First-principles data

(100) Hf₃RhCo₂ surface (space group Cmmm), 9.0 Å thin film / DFT-PBEsol / surface energy 1.73 J/m2